Simulation summary

4H-SiC, Ga-for-C substitution, 4H polytype, hexagonal (h) C site, charge +2, 3 unpaired electrons, no free-carrier scattering, 1e20 defects/cm³, averaged over directions by PBEsol (partly with r²SCAN force constants) + T-matrix and Boltzmann transport (remark: the same calculation in r2SCAN missed its lab check on dopants that give free carriers; the defect's scattering is probably a little low; leaves out scattering by the defect's spin or reorientation; from a small supercell, whose images affect the defect strongly) => lattice thermal conductivity κ_L at 200 K 239 W/m-K, lattice thermal conductivity κ_L at 400 K 117 W/m-K, lattice thermal conductivity κ_L at 600 K 82.6 W/m-K
SiGe (F-43m) at a substitutional Bi doping level of 3.7×10²⁰ cm⁻³ (Ge-site dopant fraction x = 1.56%), ordered alloy, periodic array of neutral dopants, at the undoped r2SCAN lattice, no spin-orbit coupling by LAK on r²SCAN geometries (remark: not checked against measurements) => VBM shift upon doping, with host-core alignment -0.015 eV, unfolded weight at the valence band edge E_v 100 %, Bi character at the top of the valence band 1.2 %, shift of the conduction band minimum on doping, referenced to the host atomic cores -0.050 eV, spectral weight P_Km(k) of the conduction band edge state 92 %, CBM weight on Bi 4.3 %
OH-covered Ni/Si-terminated NiSi(010) (b < a < c setting), 1.16 nm² cell by RPBE//rev-vdW-DF2 (remark: not checked against measurements; lies above a mixture of thinner and denser layers in rev-vdW-DF2) => mean reaction energy per adsorbate for forming the adlayer from H2O(g) and H2(g), at 3.5 nm⁻² -0.93 eV, mean reaction energy per adsorbate for forming the adlayer from H2O(g) and H2(g), at 5.2 nm⁻² -0.94 eV
gas-phase dissociation SiH3(iBu) → SiH2(iBu) + H by CCSD(T)//ωB97X-D3(BJ) (remark: not checked against measurements) => bond dissociation energy D_0 3.92 eV
Σ21 (111) twist grain boundary in fcc Rh by r2SCAN meta-GGA (remark: not checked against measurements) => work of separation 3.87 J m⁻²
amorphous Ga-Zn-O with Ga:Zn = 1:5, Zn atom (bonded to 4 O; 3.12 Å from the defect) at interstitial H (charge +1; as a hydroxyl; nearest metals Zn at 2.4 Å, Zn at 2.6 Å, Zn at 2.6 Å, Zn at 3.0 Å and Ga at 3.0 Å) by LAK on r²SCAN geometries (remark: such values missed their lab check; a learned potential made the glass) => ⁶⁷Zn NQCC (C_Q) 22.3 MHz
aqueous-phase reaction of HF2⁻ with the hydrogen-terminated Si10 cage that cleaves the SiH-Si bond at a corner representing the (111) surface, 3 further explicit waters, etchant at 1 mol/L, associative path by PBE0-D3(BJ)/SMD//B3LYP-D4 (remark: this method missed its lab check; a lower path may exist) => Δ‡G at 25 °C (greatest increase from the reactants or any preceding local minimum) 128.3 kJ/mol, log₁₀(k_TST/s⁻¹) per bond (25 °C, [etchant] = 1 M) -9.7
amorphous multicomponent oxide with In, Ga and Zn cations in a mole ratio of 3:1:1, O atom (of those within 4 Å) whose 1s level changes most at an O vacancy holding one H (charge +1) by HSE06 on r²SCAN geometries (remark: such values missed their lab check; a learned potential made the glass; some sites include a lasting rearrangement of the glass) => 12-site mean of the magnitude of C_Q = eQV_zz/h for O-17 3.58 MHz, ¹⁷O NMR quadrupolar coupling magnitude abs(C_Q), lowest of 12 sites 1.95 MHz, maximum magnitude of the ¹⁷O quadrupolar coupling constant C_Q over 12 sites 5.52 MHz, 1σ variation over 12 sites in the unsigned ¹⁷O NMR quadrupolar coupling C_Q 1.28 MHz
gaseous Si(NMe2)3, name: tris(dimethylamido)silicon by ωB97X-D3(BJ) => ZPVE 6.783 eV
a-InGaZnO4 obtained at a quenching rate of 3 K ps⁻¹, O atom (bonded to 1 In, 1 Ga and 2 Zn; 3.15 Å from the defect) at an O vacancy holding one H (charge -1; as H on metal; the missing O was bonded to 1 In, 1 Ga and 2 Zn; nearest metals Zn at 1.6 Å, Zn at 1.9 Å, Ga at 2.2 Å, In at 2.6 Å and Ga at 3.0 Å) by r2SCAN meta-GGA (remark: not checked against measurements; a learned potential made the glass; metals trap two of the electrons, and in HSE06 such forms are almost never as stable as charge +1; without the cell's charged background, about 0.2 eV higher per unit of positive charge; with the core hole its sign may differ) => ΔE_B(O 1s, initial state) with respect to the pristine-film O average 0.17 eV, O 1s binding energy shift in the initial-state approximation, relative to the same atom without the defect 0.20 eV
wurtzite ZnO (P6_3mc), Zr-for-Zn substitution, charge +2, no free-carrier scattering, 1e20 defects/cm³ by PBEsol (partly with r²SCAN force constants) + T-matrix and Boltzmann transport (remark: the same calculation in r2SCAN missed its lab check on dopants that give free carriers; the change in the bonds probably reaches beyond the atoms calculated; the longest shear waves are probably too slow) => avg. phonon-defect scattering rate (ΔM only, f = 0.5 THz) 0.0020 ns⁻¹, avg. phonon-defect scattering rate (ΔM only, f = 1 THz) 0.033 ns⁻¹
gas-phase dissociative ionization e⁻ + MoCl(OMe) → MoCl + OCH3⁺ (rearranged) + 2 e⁻ by B2GP-PLYP-D3(BJ)//ωB97X-D3(BJ) (remark: not checked against measurements) => thermochemical threshold at 0 K 10.84 eV